Calculated properties

crystal, case, method, remark, result
the aqueous cleavage of the B-F bond of [B(OH)F2-F]⁻ by acid hydrolysis with H3O⁺, "3 further explicit waters, etchant at 1 mol/L, dissociative path", ωB97M-V/C-PCM//B3LYP-D4, "this method missed its lab check; rough, as its top isn't a saddle", activation free energy at 25 °C (largest rise from the reactants or any earlier minimum) 60.9 kJ mol⁻¹; base-10 logarithm of the per-bond Eyring rate in s⁻¹ at 25 °C and an etchant concentration of 1 mol L⁻¹ 2.1
reaction of H₃O⁺(aq) with the SiO₂ model cluster Si(OH)₂F-OSiH₃ that hydrolyzes the Si–O bond, "6 further explicit waters, etchant at 1 mol/L, associative path", ωB97M-V/C-PCM//B3LYP-D4, "this method missed its lab check; probably too high, as the hydronium must stay beside the bond", activation free energy at 25 °C (largest rise from the reactants or any earlier minimum) 79.6 kJ mol⁻¹; base-10 logarithm of the per-bond Eyring rate in s⁻¹ at 25 °C and an etchant concentration of 1 mol L⁻¹ -1.2
Si–N bond-breaking reaction between HF₂⁻ and Si(OH)₂-NH in the Si3N4 model ring Si(OH)₂NH(SiH₂NH) under aqueous conditions, "3 further explicit waters, etchant at 1 mol/L, an alternative to the lowest path found, direct path with no adduct", LC-ωPBE-D3(BJ)/SMD//B3LYP-D4, this method missed its lab check; ωB97M-V's Si-N barriers are far below those from measured etch rates, activation free energy at 25 °C (largest rise from the reactants or any earlier minimum) 47.5 kJ mol⁻¹
cleavage of the Si–H bond in the Si(GeH₃)₃–H cluster model of SiGe by OH⁻ in aqueous solution, "3 further explicit waters, etchant at 1 mol/L, associative path", r²SCAN-D4/SMD//B3LYP-D4, this method missed its lab check, activation free energy at 25 °C (largest rise from the reactants or any earlier minimum) 75.0 kJ mol⁻¹; base-10 logarithm of the per-bond Eyring rate in s⁻¹ at 25 °C and an etchant concentration of 1 mol L⁻¹ -0.3